Computed values

According to r2SCAN+rVV10, a tetragonal AgHg₂InTe₄(110) slab (I4̄2m) (terminated by half a plane of Hg₂Te₂, with AgInTe₂ beneath) has an isotropic part of the surface stress tensor (positive for tension) of 0.2 N/m. According to r2SCAN+rVV10, NaAuBr4 (P21/c) has a calculated energy band gap of 1.29 eV. At the r2SCAN+rVV10 with HSE06 band edges level, rhombohedral MgCd₄S₅ (R3m) shows a p-type pinning energy E_pin(p) − E_VBM of 0.02 eV and an n-type doping limit below the CBM of -0.67 eV. At the r²SCAN level, a tetragonal Y₄TaN₅(101) slab (I4) (terminated by half a plane of N, with Y beneath) shows an electron work function of 2.60 eV.